Si2GeSn (space group P3m1), +0.5% uniaxial strain along [0001] | DFT (r2SCAN) | mean density of states in a window of roughly ±0.2 eV centred on EF 0.070 states/eV per atom | total energy per atom referenced to zero strain 0.281 meV per atom | uniaxial stress σ (positive in tension) 0.772 GPa
Nb3Mo3Al2 (space group R32), +1% biaxial strain in the (0001) plane | DFT-PBE | mean density of states in a window of roughly ±0.2 eV centred on EF 0.931 states/eV per atom | total energy per atom referenced to zero strain 2.711 meV per atom | mean biaxial stress (tension positive) 2.647 GPa
CuScO2 (space group P4/mmm) | DFT-PBEsol | mean density of states in a window of roughly ±0.2 eV centred on EF 0.300 states/eV per atom | avg. Fermi velocity vF 5.193 10⁵ m/s
monoclinic Ge4Ni3Pt (space group Pm) | DFT-PBE | mean density of states in a window of roughly ±0.2 eV centred on EF 0.366 states/eV per atom
orthorhombic CoGePtSi (space group Pmn2_1) | revPBE | mean density of states in a window of roughly ±0.2 eV centred on EF 0.256 states/eV per atom
orthorhombic AuGa3 (space group Amm2), +4.5% biaxial strain in the (001) plane, other dimensions held | DFT-PBE | mean density of states in a window of roughly ±0.2 eV centred on EF 0.393 states/eV per atom
Co3PdSi4 (space group R3), at 4 GPa | DFT-PBE | mean density of states in a window of roughly ±0.2 eV centred on EF 0.417 states/eV per atom
monoclinic iridium ditelluride (space group C2/m) | PBE+D3(BJ) | mean density of states in a window of roughly ±0.2 eV centred on EF 0.187 states/eV per atom | total energy with respect to the pyrite-type structure -43.81 meV per atom
hexagonal AsKSn (space group P6_3/mmc) | DFT (LDA) (remark: doubtful) | mean density of states in a window of roughly ±0.2 eV centred on EF 0.507 states/eV per atom
fluorite-type PtSn2 (space group Fm-3m) | DFT-PBEsol | mean density of states in a window of roughly ±0.2 eV centred on EF 0.359 states/eV per atom | avg. Fermi velocity vF 8.685 10⁵ m/s | G_VRH 27.82 GPa | VRH Young's modulus 76.18 GPa | c11 144.8 GPa | c12 73.03 GPa
hexagonal Na2S4WZr (space group P-6m2), +1.5% biaxial strain in the (11-20) plane, other dimensions held | DFT-PBEsol | mean density of states in a window of roughly ±0.2 eV centred on EF 0.698 states/eV per atom
Se4SnZr, 2D form, on the lattice of TiSnSe4 | DFT-PBE | mean density of states in a window of roughly ±0.2 eV centred on EF 0.195 states/eV per atom
orthorhombic Si4TiW2Zr (space group Pmm2), on the lattice of TiW2TaSi4 | rVV10 | mean density of states in a window of roughly ±0.2 eV centred on EF 0.498 states/eV per atom
hexagonal NbReS2Te2 (space group P-6m2), at 1 GPa | PBE+D3(BJ) | mean density of states in a window of roughly ±0.2 eV centred on EF 1.004 states/eV per atom
monoclinic Ge2PdPt3Si2 (space group Pm), +3% biaxial strain in the (001) plane | DFT-PBE | mean density of states in a window of roughly ±0.2 eV centred on EF 0.242 states/eV per atom
cubic niobium carbide | DFT (r2SCAN) | mean density of states in a window of roughly ±0.2 eV centred on EF 0.353 states/eV per atom | avg. Fermi velocity vF 8.448 10⁵ m/s